- ZnBaO2 (space group P3121), O_i defect: r²SCAN with HSE06 band edges unpaired-electron count n_unp at a net charge of 0 0.00, unpaired-electron count n_unp at a net charge of -1 1, unpaired-electron count n_unp at a net charge of -2 0.00
- CuNbO3 (space group P21/c), Nb vacancy: r²SCAN with HSE06 band edges unpaired-electron count n_unp at a net charge of -4 1, unpaired-electron count n_unp at a net charge of -5 0.00
- GeNb2Te4 (space group P21/c), N_Te defect, 4e site (0.37, 0.74, 0.12): r²SCAN+rVV10 with HSE06 band edges unpaired-electron count n_unp at a net charge of 0 1, unpaired-electron count n_unp at a net charge of -1 0.00
- polar orthorhombic HfO2 (space group Pca21), Li_Hf defect: r²SCAN with HSE06 band edges unpaired-electron count n_unp at a net charge of +1 0.00, unpaired-electron count n_unp at a net charge of 0 1, unpaired-electron count n_unp at a net charge of -1 0.00, unpaired-electron count n_unp at a net charge of -3 0.00
- Mg4Se3S (space group Pmn21), Mg_i defect: r²SCAN+rVV10 with HSE06 band edges (remark: further charges may be stable) unpaired-electron count n_unp at a net charge of +2 0.00, unpaired-electron count n_unp at a net charge of +1 1
- PdSeO4 (space group C2/c), V_O defect, Wyckoff site 8f, x = 0.18, y = 0.08, z = 0.78: r²SCAN with HSE06 band edges (remark: further charges may be stable) unpaired-electron count n_unp at a net charge of 0 0.00, unpaired-electron count n_unp at a net charge of -1 1
- CsN2H5 (space group Pnma), C_N defect, 4c (0.49, 0.25, 0.74): r²SCAN with HSE06 band edges unpaired-electron count n_unp at a net charge of 0 1, unpaired-electron count n_unp at a net charge of -1 0.00
- KAg5S3 (space group P-62c), N on S's site, site 6h at 0.45 0.22 0.25: r²SCAN with HSE06 band edges unpaired-electron count n_unp at a net charge of +1 0.00, unpaired-electron count n_unp at a net charge of 0 1, unpaired-electron count n_unp at a net charge of -1 0.00